Eu-doped monoclinic ZrO2 (P21/c) with Eu on 6.25% of cation sites and charge-compensating vacancies on 1.56% of O sites, fully relaxed Zr30Eu2O63 supercell, one special quasi-random structure | r²SCAN+rVV10 (remark: not checked against measurements) | energy relative to the polar orthorhombic Pca2_1 phase -20.3 meV per formula unit
Pd [Fm-3m], He migration by the interstitial mechanism | r²SCAN+rVV10 on rescaled r²SCAN geometries (remark: not checked against measurements; run without spin, though r2SCAN would give the crystal moments) | Em (3D diffusion, without ZPE) 0.12 eV | Em for 3D diffusion (incl. r2SCAN ZPE) 0.09 eV
amorphous In-Ga oxide (In:Ga = 1:2), O atom (bonded to 1 In and 2 Ga; 3.38 Å from the defect) at interstitial H (charge -1; as H on metal; nearest metals In at 1.8 Å, In at 1.9 Å, Ga at 2.6 Å, Ga at 3.0 Å and Ga at 3.1 Å) | HSE06 on r²SCAN geometries (remark: such values missed their lab check; a learned potential made the glass; usually not the lowest form at this charge; includes a lasting rearrangement of the glass) | C_Q(¹⁷O) 5.15 MHz
Sn-substituted wurtzite ZnO (cation-site fraction 2.08%) with compensating cation vacancies (cation-site fraction 2.08%), fully relaxed Zn46SnO48 supercell, one special quasi-random structure | PBEsol (remark: the same calculation in r2SCAN+rVV10 missed its lab check; the gap is narrow, which makes responses unsure) | electronic dielectric constant in the basal plane 5.47 | high-frequency dielectric constant parallel to the c axis 5.38